First-principles data

Calculations on the reaction SiH4* + Cl* → SiH3* + HCl* on Si-terminated MnP-type RhSi(011) (axes b < a < c) precovered with 8.8 Cl per nm² (1.58 nm² cell) with r2SCAN+rVV10//rev-vdW-DF2 (remark: the same calculation in rev-vdW-DF2 missed its lab check on clean surfaces' barriers; DFT didn't follow the whole path; it binds differently on the clean surface) yield an E_TS(covered) − E_TS(clean), both relative to the gas phase of 0.52 eV.
Calculations on the etch step (*Si)(*SiH)2Si• + HBr(g) → (*Si)(*SiH)2SiBr + H(g) (the dangling bond taking Br from HBr) on Si(110), with one H on each top Si atom (1.25 nm² cell) with RPBE//r2SCAN+rVV10 (remark: not checked against measurements) yield a reactant adsorption energy (negative if bound) of -0.03 eV, an E_rxn (non-interacting products minus non-interacting reactants) of 0.67 eV, a relative energy of the adsorbed product state (separated reactants = 0) of 0.67 eV and an E_des of the gaseous product of 0.00 eV.
With DD-RSH-CAM, we obtain for Pd on B's site in BN (space group F-43m) a most positive stable charge of 2 e and a lower end of the stable charge-state range of -3 e.
With r2SCAN-D4//ωB97X-D3(BJ), we obtain for the product adduct in the gas-phase ligand-exchange reaction of Ga(C2H5)(CH3)2 with Zn(C2H5)2 to give Ga(C2H5)2(CH3) and Zn(C2H5)(CH3) (singlet) (remark: not checked against measurements) a ΔH(298 K) relative to separated reactants of -38.7 kJ/mol.
Calculations on a H–Al defect pair (H_i–Al_La) in hexagonal La2O3 (charge -1, Cs symmetry, local vibrational mode: the 3rd highest of 7) with HSE06 at r2SCAN's lattice yield a harmonic mode frequency ω (70-site supercell, Brillouin zone sampled at one point) of 825 cm-1.
With r2SCAN+rVV10, we obtain for the reaction Ge-Se + HCl → Ge-Cl + H-Se of one molecule with one Ge-Se bond in GeSe (amorphous) (at one 2.43 Å bond picked as typical, with the attacked Ge bonded to 2 Se and 1 Ge, and the leaving Se to 2 Ge at an angle of 104° to the bond, before the molecule comes) (remark: a learned potential made the glass) a partial charge of the attacked germanium from Bader analysis of 0.55 e and a net Bader charge on the departing Se of -0.69 e.
Calculations on BAs (space group F-43m) (in shear on (110) along [001], other stresses relaxed) with r2SCAN yield a change in volume when sheared to 1.4% strain of 0.0 %, a change in volume when sheared to 3.5% strain of 0.1 %, a change in volume when sheared to 7% strain of 0.3 %, a change in volume when sheared to 10.5% strain of 0.7 %, a change in volume when sheared to 14% strain of 1.3 % and a change in volume when sheared to 17.5% strain of 2.1 %.
Calculations on the etch step (*O)3Si(OH) + H2O(g) + H2O(g) → (*O)2Si(OH)2 + *OH + H2O(g) (H2O breaking the Si-O back bond, with a second H2O as the proton's relay) on NH2-terminated α-cristobalite SiO2(101) at 4.9 NH2 nm⁻² (1.63 nm² cell) with rev-vdW-DF2//r2SCAN+rVV10 (remark: not checked against measurements; a better way to the gas may need less; the surface is metastable, as it has a lower form) yield an E_des of the gaseous product of 0.38 eV.
Calculations on an O atom (bonded to 4 Hf at 2.09 to 2.21 Å; 2.6 Å from the defect's centre; 4.0 Å into the monoclinic HfO2(010) from the electrode's outer plane) at interstitial O (1.5 Å outside the electrode's outer plane) in a stack of monoclinic HfO2(010) film contacted on both sides by Mo(110) with r2SCAN ΔSCF (remark: atoms' shifts narrowly missed their lab check; one small model of the interface) yield an E_B(O 1s, with defect) − E_B(O 1s, same atom without defect) of -0.08 eV.
With transition-state theory on PBEsol, we obtain for an individual Al atom on the (111) surface of Rh (remark: the same calculation in r2SCAN+rVV10 missed its lab check on barriers) a hopping rate per path in the easiest direction at 25 °C of 1.4e+09 s⁻¹, a hopping rate per path in the easiest direction at 100 °C of 7e+09 s⁻¹, a hopping rate per path in the easiest direction at 250 °C of 4.4e+10 s⁻¹ and a hopping rate per path in the easiest direction at 400 °C of 1.2e+11 s⁻¹.
With ωB97M-V/SMD//B3LYP-D4, we obtain for the wet-etch reaction in which HF in water breaks the Si-Si bond of silicon modeled as a Si(OH)3-SiF3 cluster (3 further explicit waters, etchant at 1 mol/L, associative path) (remark: this method missed its lab check; in ωB97M-V/SMD it lies below a neighboring minimum, so is no barrier from that side) a free energy of the H-transfer transition state TS3 relative to the isolated reactants at 25 °C of -5.2 kJ/mol.
Calculations on a Mg–Ca defect pair (Mg_Ga–Ca_Ga) in GaN (charge -1, spin 1/2, about Cs symmetry, nucleus: Ca with 4 N at 2.21 to 2.26 Å, part of the defect, 2.23 Å from the atom with the most spin) with r2SCAN on HSE06 geometries yield a ⁴³Ca nuclear quadrupole coupling constant of -2.64 MHz and a ∫(ρ↑ − ρ↓) dV over the atom's Voronoi cell of 0.044 electrons.
With rev-vdW-DF2, we obtain for the band of the skeletal bend at CH bonded to two C (the 2nd highest in wavenumber of 3 such; one mode per cell) at the reacting site after the step N-H* + SiPh(OMe)3 → N-SiPh(OMe)2* + MeOH on β-Si3N4(0001) with 6.0 NH2/nm² and 6.0 NH/nm² (1.5 nm² cell) (remark: not checked against measurements; the product may have lower forms) an infrared intensity per cell for polarization perpendicular to the surface of 0.2 km/mol.
With r2SCAN+rVV10, we obtain for the etch step (*Ge)SiBr3 + H2O(g) → *GeH + SiBr3(OH)(g) (H2O breaking the last Si-Ge back bond) on H-Ge(111) surface with each top Ge atom singly terminated (1.25 nm² cell) (remark: its k-points omit Γ, so the gap may be too wide) a bottom of the slab's unoccupied states relative to vacuum at the end of the step, with any evolved gas removed of -3.20 eV.
With r2SCAN+rVV10, we obtain for a Ga dangling bond (backed by two As and one O) near the interface of Al2O3 on Ga-terminated GaAs(001) (0.8 Å into the GaAs from interface 1, the upper cation-terminated (001) face of GaAs against Al2O3, total charge 0, reaction: among the atoms of Ga-H + HF, a step that breaks Ga-H, Al-O, Al-O, O-Al and F-H and forms Ga-O, O-Al, O-Al, Al-F, Al-F, Al-O, Al-O and H-H) (remark: one path at one site in one model; the start is hardly a minimum; not checked against measurements) an initial-state energy relative to the isolated neutral passivated site and gas-phase HF of 0.62 eV.
With HSE06 on r2SCAN+rVV10 geometries, we obtain for polar orthorhombic (Pca21) HfO2 with Gd on 6.25% of the cation sites and compensating vacancies on 1.56% of the O sites ((111) film at -2% biaxial strain, one quasi-random Hf30Gd2O63 cell, lowest unconstrained path found for polarization reversal in 32 formula units) (remark: 4f levels left out) a calculated band gap (at the transition state) of 4.85 eV.
With r2SCAN, we obtain for WC (space group P-6m2) (WC-type structure, under a constant hydrostatic pressure of 8 GPa, in tension along [0001], other stresses relaxed, stress and strain counted from the hydrostatic state) (remark: past the first instability in r2SCAN) a W-C bond length (most elongated bond of this type) under a tensile strain of 30% of 2.428 Å, a W-C bond length (most elongated bond of this type) under a tensile strain of 32.5% of 2.450 Å and a W-C bond length (most elongated bond of this type) under a tensile strain of 35% of 2.472 Å.
Calculations on an Y–Y defect pair (Y_Ge–Y_Ge) in α-quartz GeO2 (charge -1, spin 1/2, about C1 symmetry) with HSE06 (remark: this charge is never the stable one) yield a total net spin on germanium atoms of -0.02 electrons, a total net spin on oxygen atoms of 1.02 electrons and a total net spin on yttrium atoms of 0.00 electrons.
Calculations on PH3 adsorbed on Co(0001) precovered with 1 ML H in fcc hollows (coverage 1.19 per nm², intact) with rev-vdW-DF2 (remark: not checked against measurements) yield an adsorption energy (negative if bound) of -0.23 eV.
Calculations on a regular Si-O bond near the interface of HfSiO4 on Si(001) (0.1 Å into the Si from interface 1, the upper (001) face of Si against HfSiO4, total charge 0, reaction: Si-O + H2 → Si-H + H-O) with r2SCAN (remark: one path at one site in one model; not checked against measurements) yield an activation energy of the forward reaction of 2.14 eV, a reverse barrier of 1.02 eV and a ΔE_rxn of 1.13 eV.
With r2SCAN+rVV10, we obtain for adsorbed H2O2 on bare Pd(111) (coverage 0.95 per nm², reacted: split into 2 × OH (on Pd), 1 O-O bond opened) (remark: this method missed its lab check; other products may be lower) a reactive adsorption energy relative to the gas-phase molecule (negative = exothermic) of -2.86 eV.
With LDA, we obtain for anion-site As-doped (2.08%) layered hexagonal AlN, constrained flat (stress-free, Al48N47As cell) (remark: not checked against measurements) an a of 3.293 Å and a c lattice parameter of 4.154 Å.
Calculations on the ligand transfer F* + B(CH3)3 → CH3* + BF(CH3)2, which hands CH3 to a top Al atom (originally bonded to 6 F) on α-AlF3(01-12) at its sixfold site (1.92 nm² cell) with ωB97M-V//r2SCAN+rVV10 (remark: r2SCAN+rVV10 missed its lab check on barriers; a higher saddle may lie on the way; the saddle may be that of another motion) yield a reaction barrier with respect to the adsorbed reactant of 0.92 eV, a transition-state energy vs. reactants at infinite separation of 0.21 eV and a reverse reaction barrier with the products still adsorbed of 1.07 eV.
Calculations on SiH3 adsorbed on Si-terminated CoSi2(111) precovered with 2.7 Me-amd per nm² (1.49 nm² cell, Me-amd: N,N'-dimethylacetamidinate) with optB88-vdW//rev-vdW-DF2 (remark: the same calculation in rev-vdW-DF2 missed its lab check on clean surfaces; the layer has a lower arrangement that the search missed; the clean surface's cell may differ in width) yield an E_ads − E_ads(clean surface), positive if weaker of -0.35 eV.
With r2SCAN+rVV10, we obtain for the etch step *Sn + *OH + HBr(g) → *Sn-Br + H2O(g) (HBr turning OH into H2O) on hydroxylated rutile SnO2(110), with 4.7 terminal OH and 4.7 bridging OH per nm² (1.29 nm² cell) (remark: sensitive to the slab's thickness; the saddle covers only a later part of the step) a change in zero-point energy from the separated reactants to the transition state of 0.14 eV.
Calculations on an In atom (with a share of the trapped electrons; neighbours O at 2.15, 2.16 and 2.20 Å; nearest metal In at 2.88 Å; 2.01 Å from the defect) at an O vacancy with one H 2.8 Å away (charge -1; as H on metal; the missing O was bonded to 3 In; the metals nearest to the vacant site are In at 1.9 Å, In at 2.0 Å, In at 2.5 Å, In at 3.1 Å and In at 3.2 Å) in amorphous In-Ga-Zn oxide (In:Ga:Zn = 4:2:3) with r2SCAN (remark: such values missed their lab check, which had only other elements; a learned potential made the glass; metals trap two of the electrons, and in HSE06 such forms are almost never as stable as charge +1; the sign means little, as η is near 1) yield a ¹¹⁵In NQCC (C_Q) of -243 MHz and a quadrupolar asymmetry of 0.90.
Calculations on a single Ta adatom at a B step (with a triangular microfacet) of Pt(111) with transition-state theory on RPBE with PBEsol's prefactor (remark: the same calculation in r2SCAN+rVV10 missed its lab check on barriers; the adatom is metastable, as it's lower once it enters or rearranges the surface) yield a k_edge per path for hopping along the step foot (T = 25 °C) of 43000 s⁻¹, a k_edge per path for hopping along the step foot (T = 100 °C) of 1.5e+06 s⁻¹, a k_edge per path for hopping along the step foot (T = 250 °C) of 8.7e+07 s⁻¹ and a k_edge per path for hopping along the step foot (T = 400 °C) of 8.3e+08 s⁻¹.
Calculations on S at the Σ5 (210)[001] symmetric tilt boundary in body-centred cubic W (substituting for W, 1.11 solute atoms per nm²) with PBEsol + Landauer transport (remark: the same calculation in r2SCAN missed its lab check on pure metals' clean boundaries; may not be converged) yield a solute-induced increase in specific grain boundary resistance of -0.030 fΩ m², an areal resistance of 1.30 fΩ m², an average electron reflection coefficient of 54.9 % and a ballistic Landauer conductance per unit area of 0.4216 ×10¹⁵ S/m².
With rev-vdW-DF2, we obtain for an ordered monolayer of the alcohol C18H38O (R-OH → RO* + ½ H2, R = octadecyl) on bare (100)-oriented TiN surface (3.2 molecules per nm², 2 per cell) (remark: this kind of calculation missed its lab check) a monolayer thickness (top atom of the uncoated surface to top atom of the molecules, excluding H) of 14.7 Å.
Calculations on interstitial H near the interface of SiO2 on Si(110) (3.0 Å into the amorphous SiO2 from interface 2, bonded to 1 O at charge +1, bonded to 1 Si at charge -1) with TASK (remark: one site in one model; its rebonding leaves an atom further out short of a bond; the H stays a proton, with its electrons on the stack's own atoms; its depth differs with its charge; the same calculation in HSE06 missed its lab check) yield a U_eff = E(q+1) + E(q−1) − 2E(q) at q = 0 of -0.26 eV.
With harmonic transition-state theory on optB88-vdW//rev-vdW-DF2, we obtain for the bond-breaking step MoO2Br2* → MoO2Br* + Br* on boron-precovered molybdenum (110), 23.2 B nm⁻² (1.12 nm² cell) (remark: the same calculation in rev-vdW-DF2 missed its lab check on clean surfaces' barriers; a ligand has nearly left the adsorbed molecule; the saddle has no imaginary mode on a rigid slab; may be too fast, as any rise to the separated fragments isn't counted) a log10(k_f/s⁻¹) at 200 °C of 11.6, a log10(k_f/s⁻¹) at 300 °C of 11.7 and a log10(k_f/s⁻¹) at 400 °C of 11.8.
Calculations on the aqueous cleavage of the Si-H bond of SiH-H on an edge of a ten-atom cage cut from silicon and capped with H, as on a (100) face (a cluster model of silicon) by HF2⁻ with NH4⁺ (3 further explicit waters, etchant at 1 mol/L, its parts already together, associative path) with r2SCAN-D4/SMD//B3LYP-D4 (remark: this method missed its lab check; the change with temperature is unreliable) yield a log10 of the Eyring rate constant per bond (s⁻¹) at 80 °C and 1 M preassociated etchant of -0.1.